Simulation summary

## Mg6Ga2N (space group Fm-3m, No. 225), (111) slab, d_slab = 5.0 Å
HSE06 results
remark: doubtful: it includes the strain energy of another functional's geometry
surface energy per unit area: 0.7 J/m^2

## CaYSeS (space group R3m, No. 160)
r2SCAN+rVV10 results
DOS near EF (about ±0.2 eV): 0.343 states/eV per atom
avg. Fermi velocity vF: 6.399 10⁵ m/s

## Sc6Ga2N (space group Fm-3m, No. 225), (111) slab, d_slab = 15.0 Å
SOGGA results
remark: doubtful: it includes the strain energy of another functional's geometry
surface energy per unit area: 1.5 J/m^2

## CaHf4S8 (space group R-3m, No. 166), Ti_Hf defect (site 1 of 2), 1-in-8 replacement
PBEsol results
substitution energy E_sub: 0.5 eV